When orthorhombic Cs2Fe4Sb3P (Amm2, No. 38) is calculated with HISS (remark: doubtful: it includes the strain energy of another functional's geometry), the ΔE_mix vs. I4/mmm CsFe2P2 and I4/mmm CsFe2Sb2 is 2.815 meV/atom.